Relaxed structures from a DFT study of cyclo[CH2CH2CH2CH2CH2] adsorbed on Si-terminated Mo5Si3(110)

They can include metastable forms and reference structures, such as a clean host or a free molecule. Learned potentials proposed many of the starting structures, and made any amorphous part.

A slab (C5H10Mo30Si24), relaxed in rev-vdW-DF2 with the first 21 atoms held:
69
Lattice="10.0396 0 0 -0.743 10.012 0 0 0 25" pbc="T T F"
Si 9.141 0.834 6
Si 7.344 2.503 6
Si 5.547 4.172 6
Si 3.75 5.84 6
Si 1.953 7.509 6
Si 0.156 9.178 6
Mo 6.842 0.161 7.01
Mo 1.4 1.508 7.01
Mo 3.248 3.498 7.01
Mo 7.846 4.845 7.01
Mo -0.346 6.835 7.01
Mo 4.251 8.183 7.01
Si 4.121 0.834 7.129
Si 0.527 4.172 7.129
Si 6.973 7.509 7.129
Mo 8.93 2.409 8.058
Mo 5.758 2.597 8.058
Mo 5.335 5.746 8.058
Mo 2.164 5.935 8.058
Mo 1.741 9.083 8.058
Mo 8.61 9.272 8.058
Mo 5.004 0.016 9.431
Si 0.776 0.835 9.373
Si 7.465 0.835 9.377
Mo 3.24 1.653 9.432
Mo 1.408 3.354 9.434
Si 3.871 4.168 9.38
Si 7.222 4.173 9.376
Mo -0.354 4.99 9.433
Mo 7.854 6.691 9.433
Si 0.28 7.506 9.377
Si 3.627 7.511 9.376
Mo 6.092 8.328 9.433
Mo 8.945 2.426 10.724
Mo 5.742 2.584 10.727
Mo 5.356 5.768 10.718
Mo 2.151 5.915 10.726
Mo 1.758 9.099 10.724
Mo 8.59 9.251 10.719
Mo 6.843 0.162 11.735
Mo 1.397 1.505 11.724
Mo 7.851 4.848 11.734
Mo -0.344 6.835 11.735
Mo 4.256 8.188 11.732
Si 4.125 0.833 11.841
Mo 3.248 3.496 11.75
Si 0.527 4.172 11.849
Si 6.974 7.51 11.854
Si 0.152 9.176 12.749
Si 9.142 0.832 12.752
Si 7.345 2.505 12.758
Si 5.556 4.186 12.753
Si 3.763 5.85 12.752
Si 1.956 7.509 12.758
H 2.866 2.998 14.334
H 3.181 0.237 14.6
H 4.881 1.945 15.133
H 0.825 2.228 15.072
C 2.891 2.86 15.438
C 3.294 0.497 15.669
C 3.998 1.854 15.787
C 1.561 2.21 15.894
H 3.06 3.861 15.862
H 1.155 0.029 15.952
H 3.1 9.685 16.148
C 1.913 0.754 16.29
H 1.106 2.757 16.732
H 4.342 2.008 16.824
H 1.98 0.665 17.386

A slab (C5H10Mo30Si24), relaxed in rev-vdW-DF2 with the first 21 atoms held:
69
Lattice="10.0396 0 0 -0.743 10.012 0 0 0 25" pbc="T T F"
Si 9.141 0.834 6
Si 7.344 2.503 6
Si 5.547 4.172 6
Si 3.75 5.84 6
Si 1.953 7.509 6
Si 0.156 9.178 6
Mo 6.842 0.161 7.01
Mo 1.4 1.508 7.01
Mo 3.248 3.498 7.01
Mo 7.846 4.845 7.01
Mo -0.346 6.835 7.01
Mo 4.251 8.183 7.01
Si 4.121 0.834 7.129
Si 0.527 4.172 7.129
Si 6.973 7.509 7.129
Mo 8.93 2.409 8.058
Mo 5.758 2.597 8.058
Mo 5.335 5.746 8.058
Mo 2.164 5.935 8.058
Mo 1.741 9.083 8.058
Mo 8.61 9.272 8.058
Mo 5.001 0.016 9.433
Si 0.777 0.835 9.377
Si 7.467 0.832 9.374
Mo 3.239 1.652 9.433
Mo 1.407 3.353 9.433
Si 3.872 4.17 9.376
Si 7.22 4.174 9.377
Mo -0.355 4.989 9.433
Mo 7.853 6.69 9.431
Si 0.278 7.508 9.376
Si 3.629 7.511 9.38
Mo 6.091 8.327 9.432
Mo 8.947 2.428 10.721
Mo 5.741 2.579 10.723
Mo 5.349 5.762 10.725
Mo 2.144 5.913 10.719
Mo 1.758 9.099 10.726
Mo 8.594 9.254 10.724
Mo 6.842 0.162 11.726
Mo 1.4 1.507 11.736
Mo 3.245 3.494 11.734
Mo 7.845 4.846 11.735
Mo -0.352 6.832 11.733
Mo 4.253 8.185 11.746
Si 4.12 0.836 11.849
Si 6.972 7.509 11.844
Si 0.525 4.17 11.854
Si 3.741 5.835 12.75
Si 9.14 0.836 12.751
Si 7.344 2.503 12.752
Si 5.544 4.17 12.756
Si 1.945 7.499 12.751
Si 0.155 9.175 12.758
H 4.447 8.801 14.505
H 6.197 6.685 14.71
H 7.546 8.574 14.853
H 6.832 0.402 15.312
C 4.566 8.845 15.609
C 6.196 7.084 15.74
H 4.014 6.709 15.756
C 6.969 8.43 15.782
C 5.894 9.535 15.946
H 3.682 9.367 16.005
C 4.753 7.427 16.149
H 6.65 6.311 16.377
H 7.696 8.456 16.607
H 5.868 9.892 16.989
H 4.652 7.431 17.248

A slab (C5H10Mo30Si24), relaxed in rev-vdW-DF2 with the first 21 atoms held:
69
Lattice="10.0396 0 0 -0.743 10.012 0 0 0 25" pbc="T T F"
Si 9.141 0.834 6
Si 7.344 2.503 6
Si 5.547 4.172 6
Si 3.75 5.84 6
Si 1.953 7.509 6
Si 0.156 9.178 6
Mo 6.842 0.161 7.01
Mo 1.4 1.508 7.01
Mo 3.248 3.498 7.01
Mo 7.846 4.845 7.01
Mo -0.346 6.835 7.01
Mo 4.251 8.183 7.01
Si 4.121 0.834 7.129
Si 0.527 4.172 7.129
Si 6.973 7.509 7.129
Mo 8.93 2.409 8.058
Mo 5.758 2.597 8.058
Mo 5.335 5.746 8.058
Mo 2.164 5.935 8.058
Mo 1.741 9.083 8.058
Mo 8.61 9.272 8.058
Mo 5.002 0.017 9.433
Si 0.777 0.835 9.376
Si 7.465 0.832 9.38
Mo 3.24 1.653 9.432
Mo 1.409 3.354 9.433
Si 3.873 4.17 9.377
Si 7.221 4.173 9.377
Mo -0.353 4.99 9.433
Mo 7.854 6.691 9.431
Si 0.277 7.509 9.377
Si 3.628 7.51 9.374
Mo 6.092 8.327 9.431
Mo 8.95 2.43 10.719
Mo 5.744 2.579 10.726
Mo 5.352 5.762 10.723
Mo 2.146 5.916 10.721
Mo 1.758 9.102 10.723
Mo 8.594 9.257 10.725
Mo 6.84 0.159 11.747
Mo 1.405 1.512 11.734
Mo 3.249 3.498 11.736
Mo 7.849 4.852 11.733
Mo -0.346 6.836 11.735
Mo 4.251 8.183 11.726
Si 4.12 0.836 11.848
Si 6.973 7.509 11.844
Si 0.528 4.173 11.854
Si 9.146 0.844 12.75
Si 7.354 2.512 12.751
Si 5.549 4.173 12.757
Si 3.748 5.841 12.75
Si 1.953 7.509 12.753
Si 0.158 9.181 12.755
H 5.536 9.896 14.485
H 7.805 8.316 14.71
H 6.01 6.848 14.828
H 4.057 8.139 15.315
C 5.505 9.78 15.591
H 8.335 0.487 15.723
C 7.392 8.295 15.734
C 6.109 7.42 15.766
C 4.925 8.405 15.94
H 5.659 0.612 15.983
C 6.936 9.711 16.127
H 8.188 7.907 16.386
H 6.138 6.681 16.58
H 4.579 8.407 16.986
H 6.926 9.825 17.225

A slab (C5H10Mo30Si24), relaxed in rev-vdW-DF2 with the first 21 atoms held:
69
Lattice="10.0396 0 0 -0.743 10.012 0 0 0 25" pbc="T T F"
Si 9.141 0.834 6
Si 7.344 2.503 6
Si 5.547 4.172 6
Si 3.75 5.84 6
Si 1.953 7.509 6
Si 0.156 9.178 6
Mo 6.842 0.161 7.01
Mo 1.4 1.508 7.01
Mo 3.248 3.498 7.01
Mo 7.846 4.845 7.01
Mo -0.346 6.835 7.01
Mo 4.251 8.183 7.01
Si 4.121 0.834 7.129
Si 0.527 4.172 7.129
Si 6.973 7.509 7.129
Mo 8.93 2.409 8.058
Mo 5.758 2.597 8.058
Mo 5.335 5.746 8.058
Mo 2.164 5.935 8.058
Mo 1.741 9.083 8.058
Mo 8.61 9.272 8.058
Mo 5.002 0.016 9.432
Si 0.777 0.835 9.377
Si 7.465 0.833 9.377
Mo 3.24 1.653 9.432
Mo 1.408 3.354 9.433
Si 3.873 4.169 9.377
Si 7.221 4.173 9.377
Mo -0.354 4.99 9.434
Mo 7.854 6.691 9.433
Si 0.278 7.508 9.377
Si 3.626 7.511 9.376
Mo 6.091 8.326 9.433
Mo 8.95 2.427 10.72
Mo 5.743 2.579 10.726
Mo 5.352 5.764 10.723
Mo 2.147 5.914 10.722
Mo 1.757 9.101 10.725
Mo 8.59 9.255 10.722
Mo 6.841 0.157 11.735
Mo 1.402 1.511 11.735
Mo 3.247 3.497 11.737
Mo 7.848 4.848 11.737
Mo -0.348 6.833 11.736
Mo 4.253 8.184 11.732
Si 4.12 0.836 11.847
Si 0.528 4.171 11.854
Si 6.972 7.509 11.851
Si 7.353 2.505 12.748
Si 1.952 7.504 12.749
Si 9.142 0.837 12.755
Si 5.548 4.175 12.754
Si 3.75 5.842 12.756
Si 0.151 9.177 12.75
H 5.238 9.665 14.703
H 2.433 9.761 14.677
H 5.356 1.881 14.789
H 3.092 2.048 15.52
C 4.973 9.948 15.74
C 5.198 1.399 15.77
H 3.825 8.058 15.811
C 2.564 9.875 15.77
C 3.686 1.315 16.089
C 3.795 9.081 16.218
H 1.627 9.551 16.248
H 5.881 9.803 16.344
H 5.735 2.015 16.506
H 3.51 1.513 17.159
H 3.799 8.999 17.318

A slab (C5H10Mo30Si24), relaxed in rev-vdW-DF2 with the first 21 atoms held:
69
Lattice="10.0396 0 0 -0.743 10.012 0 0 0 25" pbc="T T F"
Si 9.141 0.834 6
Si 7.344 2.503 6
Si 5.547 4.172 6
Si 3.75 5.84 6
Si 1.953 7.509 6
Si 0.156 9.178 6
Mo 6.842 0.161 7.01
Mo 1.4 1.508 7.01
Mo 3.248 3.498 7.01
Mo 7.846 4.845 7.01
Mo -0.346 6.835 7.01
Mo 4.251 8.183 7.01
Si 4.121 0.834 7.129
Si 0.527 4.172 7.129
Si 6.973 7.509 7.129
Mo 8.93 2.409 8.058
Mo 5.758 2.597 8.058
Mo 5.335 5.746 8.058
Mo 2.164 5.935 8.058
Mo 1.741 9.083 8.058
Mo 8.61 9.272 8.058
Mo 5.003 0.017 9.431
Si 0.776 0.835 9.373
Si 7.465 0.835 9.377
Mo 3.24 1.653 9.432
Mo 1.408 3.354 9.433
Si 3.871 4.169 9.38
Si 7.222 4.173 9.376
Mo -0.354 4.99 9.432
Mo 7.854 6.691 9.433
Si 0.28 7.506 9.377
Si 3.627 7.511 9.376
Mo 6.092 8.328 9.433
Mo 8.945 2.426 10.724
Mo 5.742 2.584 10.727
Mo 5.356 5.768 10.718
Mo 2.151 5.916 10.727
Mo 1.758 9.099 10.724
Mo 8.59 9.251 10.719
Mo 6.843 0.162 11.736
Mo 1.397 1.506 11.723
Mo 7.85 4.848 11.734
Mo -0.345 6.835 11.735
Mo 4.255 8.189 11.732
Si 4.125 0.834 11.841
Mo 3.247 3.496 11.75
Si 0.525 4.173 11.847
Si 6.973 7.51 11.855
Si 0.152 9.176 12.749
Si 9.142 0.832 12.752
Si 7.345 2.505 12.759
Si 5.554 4.185 12.754
Si 3.763 5.851 12.752
Si 1.955 7.51 12.759
H 2.789 3.036 14.316
H 3.154 0.319 14.624
H 0.729 2.308 15.065
H 4.811 2.055 15.196
C 2.797 2.937 15.426
C 3.229 0.587 15.694
C 3.908 1.955 15.823
H 2.946 3.954 15.818
H 1.086 0.099 15.9
C 1.47 2.284 15.882
H 3.032 9.787 16.196
C 1.825 0.826 16.272
H 1.022 2.827 16.727
H 4.215 2.127 16.869
H 1.855 0.723 17.368
